Simulation summary

crystal & space group & system & functional & remark & result \\
\hline
monoclinic lithium cadmium indium oxide LiCdInO₃ & No. 12 & - & DFT (r2SCAN) & - & heat of formation -1.7 eV per atom \\
tetragonal cesium indium telluride CsInTe₂ & No. 140 & gap: HSE06, wavelength: 589, thickness: 500 & r2SCAN+rVV10 & - & calculated Kane energy parameter of the lowest vertical band-to-band transition 0.00 eV \\
cubic scandium carbide Sc₄C₃ & No. 220 & temperature: 600, bands: hse06, carriers: electrons, doping: 19 & strained cells' levels (r2SCAN, without spin-orbit coupling) & - & CBM deformation potential E_def 3.6 eV \\
orthorhombic Sn(NH₂)₂ & No. 36 & - & r2SCAN+rVV10 & - & volume per atom 10 Å3/atom \\
tetragonal indium zirconium bromide In₂ZrBr₆ & No. 128 & - & r2SCAN+rVV10 & - & calculated Kane energy parameter of the lowest vertical band-to-band transition 0.19 eV \\
trigonal bismuth palladium telluride Bi₂Pd₂Te₅ & No. 164 & - & r2SCAN, from the optical spectrum & - & free-carrier plasma energy 4.92 eV \\
L12 Pt3Sn & Pm-3m & - & r2SCAN, from the Fermi surface & - & mean free-carrier plasma frequency ωpl 2.36 eV \\
trigonal zirconium titanium lead nitride Zr₃TiPb₂N₂ & No. 156 & - & DFT (r2SCAN) & - & volume per atom 17 Å3/atom \\
WOCl3 & Imm2 & - & r2SCAN+rVV10 & - & volume per atom 22 Å3/atom \\
trigonal Ca₂C₆Te & No. 164 & wavelength: 633, thickness: 10 & DFT-PBE & - & lowest of the three principal plasma energies 1.22 eV; energy width ΔE of the transparent range above the lowest plasmon resonance 0.00 eV; R at 633 nm 39 %; plasmonic figure of merit −ε′/ε″ at 633 nm 0.37; lightness index L* 53; colour coordinate a* 22 \\
trigonal CuSb₂Te₂I & No. 164 & - & r2SCAN, for the best-conducting or the mean polarisation & above a zero of ε1 at 0.95 eV that is too damped to count & lowest plasmon energy ħω_p (highest-conductivity or averaged polarization) 16.29 eV \\
tetragonal GaAl₇ intermetallic & No. 123 & temperature: 800 & PET-MAD, by classical dynamics at 300 K & - & linear thermal expansivity at 300 K by molecular dynamics using a universal machine-learned force field 26.2 ×10⁻⁶ K⁻¹ \\
monoclinic strontium magnesium arsenide SrMg₅As₄ & No. 10 & - & r2SCAN+rVV10 & - & theoretical density 3.67 g/cm³; energy relative to competing phases 37 meV per atom; E_coh 3.26 eV per atom \\
rhombohedral thallium strontium sulfide Tl₂SrS₂ & No. 166 & - & DFT (r2SCAN) & - & smallest principal value of the conduction-band effective mass tensor 0.97 mₑ; m*e along the heaviest axis 1.08 mₑ; electron DOS mass 2.88 mₑ; energy separation to the next conduction band at the CBM 0.34 eV; smallest splitting between the lowest and next conduction bands near the conduction band minimum 0.21 eV; smallest principal effective mass of holes 0.25 mₑ \\
hexagonal indium niobium telluride InNbTe₂ & No. 194 & - & DFT (r2SCAN) & - & volume per atom 27 Å3/atom \\
cubic Ag₄I₃Br & No. 221 & gap: HSE06, wavelength: 589, thickness: 500 & r2SCAN+rVV10 with independent particles and HSE06's gap & - & high-frequency dielectric constant ε∞ in the independent-particle approximation 6.04 \\